Calculated properties

With r²SCAN+rVV10, we obtain for monolayer α-In2Se3-type Ga2Se2Te whose planes run Se, Ga, Te, Ga, Se from the bottom (lowest-lying structure retained from a 2×2-cell search, lattice of the polar form, space group P1) (remark: not checked against measurements; rough, as the gap is nearly or fully closed; the gap closes away from the polar form, so it's sensitive to the k-mesh; the polar form is unstable; only roughly relaxed, and may have returned to the polar or another known form) an E − E_polar of -152.00 meV per 5-atom cell.
With r²SCAN+rVV10, we obtain for an α-In2Se3 monolayer (at +4% biaxial strain, in a form with sixfold metals and the middle anion off-centre, on the polar form's lattice) (remark: not checked against measurements) an E − E_polar of 102.82 meV per 5-atom cell.
With DFT-LDA, we obtain for an α-In2Se3-type monolayer of Al2SeTe2 (Se-Al-Te-Al-Te from the bottom) (the polar form is the one with its fourfold metal below, in the reversed form with its fourfold metal above, on the polar form's lattice) (remark: not checked against measurements; the gap closes away from the polar form, so it's sensitive to the k-mesh) an E − E_polar of 76.80 meV per 5-atom cell.
Calculations on 1L AlInS3 (α-In2Se3 prototype, bottom→top S-Al-S-In-S) (reversed state with the fourfold cation uppermost, in-plane lattice held at the polar value, polar state having the fourfold cation beneath) with r²SCAN (remark: not checked against measurements) yield an E − E_polar of 316.70 meV per 5-atom cell and an electric potential of the vacuum above relative to the vacuum below of 1.777 V.